Formula & System & Theory & Remark & C 1s BE (vs. EF, one-point calibration to experiment) [eV] \\
\hline
bare (111)-oriented copper surface & C atom (in C11H10Co2O5; bonded to H, C and 2 Co) of the adsorbed product of the step CCTBA → CO* + C11H10Co2O5* (CCTBA dissociates at its Co-C bond), coverage 1.14 × 10¹⁴ cm⁻² & r²SCAN ΔSCF on r²SCAN+rVV10 geometries & its lab check passed, but had no case like this; the product may have lower forms & 283.77 \\
bare cubic TaN(100), distorted & C atom (bonded to 3 H and Ga, and to Ta of the surface; one of 2 alike) of intact adsorbed GaMe3, coverage 0.65 per nm² & RPBE ΔSCF on r²SCAN+rVV10 geometries & its lab check passed, but had no case like this; the thin slab distorts; the surface is metastable, as it has a lower form; the slab is probably too thin, so it may be 0.4 eV off & 284.77 \\